- clean m-HfO₂(001), F atom (bonded to W, and to Hf of the surface; F-W 1.96 Å, F-surface Hf 2.36 Å) of intact adsorbed WF6, coverage 0.95 per nm²: r²SCAN ΔSCF on r²SCAN+rVV10 geometries (remark: not checked against measurements; the surface is metastable, as it has a lower form; at best metastable, as a reacted form is lower; a bond of the surface opens) F 1s binding energy shift relative to F bonded to W in gas-phase WF₆ -1.67 eV, initial-state contribution to the fluorine 1s chemical shift from fluorine bonded to tungsten in WF₆ vapour -0.37 eV, F 1s BE shift due to final-state effects, referenced to F bound to W in WF₆ vapor -1.30 eV